Simulation summary

r2SCAN+SOC gives Ta substituting for Nb in HfNb2C3 (space group P-3m1) (1 in 8) an energy of substitution of -0.14 eV.
MS-B86bl gives substitutional Hf on the Ca site in orthorhombic ZrCaO$_3$ (space group Pnma, #62) (1-in-8 replacement) (remark: doubtful: it includes the strain energy of another functional's geometry) an energy of substitution of 3.59 eV.
HSE predicts that Be substituting for Mg in RbNaMg2Bi2 (space group P4mm) (1 in 8) (remark: doubtful: it includes the strain energy of another functional's geometry) has an energy of substitution of 1.71 eV.
r2SCAN+D3(BJ)-ATM gives substitutional In on the Si site (site 1 of 2) in Mo$_2$TiSi$_2$C$_5$ (space group P3m1, #156) (1-in-8 replacement) an energy of substitution of 2.47 eV.
r2SCAN+rVV10+SOC predicts that substitutional Pb on the Mg site in γ-Mg$_2$SiO$_4$ (1-in-8 replacement) (remark: doubtful: it includes the strain energy of another functional's geometry) has an energy of substitution of 7.47 eV.
optB88-vdW predicts that substitutional In on the Ti site in hexagonal TiB$_2$ (1-in-8 replacement) (remark: doubtful: it includes the strain energy of another functional's geometry) has an energy of substitution of 6.93 eV.
PET-OMat-S (machine-learned potential) gives substitutional As on the P site in Ag$_2$HPS$_4$ (space group P1, #1) (1-in-4 replacement) an energy of substitution of 0.92 eV.
r²SCAN gives Ni substituting for Rh in AcRhH6 (space group R-3m) (1 in 4) an energy of substitution of 1.63 eV.
r2SCAN+rVV10 gives substitutional Ga on the Ge site (next to 3 S) in Ge$_5$SSe$_3$Te (space group R3m, #160) (1-in-20 replacement) an energy of substitution of -0.31 eV.
HSE predicts that substitutional Te on the Se site (next to 2 Cd and 2 Zn) in Zn$_3$CdSe$_4$ (space group Amm2, #38) (1-in-16 replacement) (remark: doubtful: it includes the strain energy of another functional's geometry) has an energy of substitution of 0.75 eV.
HSE gives substitutional Ga on the Al site in AlCoRuTa (space group F$\bar{4}$3m, #216) (1-in-8 replacement) an energy of substitution of 0.60 eV.
r²SCAN gives substitutional P on the N site (site 2 of 5) in Ga$_3$In$_3$N$_5$As (space group P3m1, #156) (1-in-20 replacement) an energy of substitution of 1.12 eV.
mBEEF predicts that substitutional Ag on the Ru site in C54 Al$_2$Ru (1-in-8 replacement) (remark: doubtful: it includes the strain energy of another functional's geometry) has an energy of substitution of 3.31 eV.
MS0 predicts that substitutional Cd on the Ga site (site 3 of 3) in Ga$_5$InSb$_6$ (space group P$\bar{4}$m2, #115) (1-in-10 replacement) (remark: doubtful: it includes the strain energy of another functional's geometry) has an energy of substitution of 0.57 eV.
r2SCAN+SOC predicts that substitutional Hf on the Zr site in Zn$_3$Zr$_3$N (space group Fd$\bar{3}$m, #227) (1-in-12 replacement) (remark: doubtful: it includes the strain energy of another functional's geometry) has an energy of substitution of 0.14 eV.
r2SCAN+rVV10 predicts that substitutional Au on the Ge site in GeBi$_2$Te$_4$ (space group R$\bar{3}$m, #166) (1-in-4 replacement) has an energy of substitution of 0.68 eV.
r2SCAN+SOC predicts that Nb substituting for Mo in Ta2WMo (space group F-43m) (1 in 8) has an energy of substitution of 0.22 eV.
HSE gives substitutional Cd on the Cu site in SnCuScS$_3$ (space group P2$_1$/m, #11) (1-in-6 replacement) an energy of substitution of 1.65 eV.
r²SCAN gives substitutional Ge on the P site (site 2 of 3) in Al$_5$GaP$_6$ (space group P31m, #157) (1-in-18 replacement) an energy of substitution of 2.75 eV.
r²SCAN predicts that substitutional Zn on the Ga site (site 4 of 5) in Ga$_5$InP$_4$As$_2$ (space group Cm, #8) (1-in-15 replacement) has an energy of substitution of 0.86 eV.
r2SCAN+D3(BJ)-ATM predicts that Br substituting for O in La2C2N4O (space group C2/c) (1 in 6) (remark: doubtful: it includes the strain energy of another functional's geometry) has an energy of substitution of 5.58 eV.
LDA gives substitutional Ta on the Zr site (next to 4 Mo and 9 Zr) in MoZr$_5$ (space group P4/mmm, #123) (1-in-20 replacement) (remark: doubtful: it includes the strain energy of another functional's geometry) an energy of substitution of -0.05 eV.
TM gives Ga substituting for B (site 4 of 5) in In2B5N7 (space group Cm) (1 in 15) (remark: doubtful: it includes the strain energy of another functional's geometry) an energy of substitution of 1.27 eV.
SOGGA predicts that substitutional Pb on the Si site (site 3 of 4) in SnSi$_7$Ge$_8$ (space group P$\bar{4}$m2, #115) (1-in-14 replacement) (remark: doubtful: it includes the strain energy of another functional's geometry) has an energy of substitution of 0.97 eV.
r²SCAN gives substitutional Fe on the vanadium site in zircon VLuO$_4$ (1-in-6 replacement) (remark: doubtful: two programs disagree under PBEsol) an energy of substitution of 6.02 eV.
HSE gives substitutional Zr on the Ti site (14-fold site) in Rh$_2$MnTi$_3$ (space group P4/mmm, #123) (1-in-12 replacement) an energy of substitution of 0.54 eV.
r2SCAN+SOC predicts that substitutional Sn on the Ge site (4-fold site) in ZnRh$_4$La$_2$Ge$_3$ (space group C222, #21) (1-in-9 replacement) (remark: doubtful: it includes the strain energy of another functional's geometry) has an energy of substitution of 0.24 eV.
r2SCAN+SOC gives substitutional Nb on the Rh site in RhPdSe$_3$ (space group R$\bar{3}$, #148) (1-in-6 replacement) (remark: doubtful: it includes the strain energy of another functional's geometry) an energy of substitution of -0.76 eV.
BEEF-vdW predicts that substitutional As on the Sb site (site 1 of 2) in Ca$_8$Sb$_5$Te (space group I$\bar{4}$, #82) (1-in-10 replacement) (remark: doubtful: it includes the strain energy of another functional's geometry) has an energy of substitution of -0.24 eV.
r2SCAN+SOC gives substitutional Ca on the Mg site (14-fold site) in AlAg$_4$Mg$_3$ (space group I4/mmm, #139) (1-in-15 replacement) (remark: doubtful: it includes the strain energy of another functional's geometry) an energy of substitution of 0.37 eV.
r2SCAN+D3(BJ)-ATM gives substitutional Zn on the Nb site in cubic perovskite NbBaO$_3$ (space group Pm$\bar{3}$m, #221) (1-in-8 replacement) an energy of substitution of 1.82 eV.
PET-MAD-S 1.6 (machine-learned potential) gives substitutional Sb on the As site (site 4 of 4) in Al$_7$P$_3$As$_4$ (space group P1, #1) (1-in-8 replacement) an energy of substitution of 1.09 eV.